Na2PdClBr3 (space group Amm2, No. 38) | r²SCAN | lowest q = 0 optical phonon frequency ν_opt (minus sign if imaginary) -25.32 cm^-1
Sr2Co3Ge (space group R-3m, No. 166) | r²SCAN (remark: doubtful: it relaxed to a cell whose proportions differ from the given one's by over 8%) | lowest q = 0 optical phonon frequency ν_opt (minus sign if imaginary) 55.83 cm^-1
Sc2Si4O11 (space group P-1) | r²SCAN+D3(BJ) | lowest q = 0 optical phonon frequency ν_opt (minus sign if imaginary) -135.3 cm^-1
ScNaTe2 (space group P-42_1m, No. 113), using the ScAgTe2 cell parameters | LDA | lowest q = 0 optical phonon frequency ν_opt (minus sign if imaginary) -72.53 cm^-1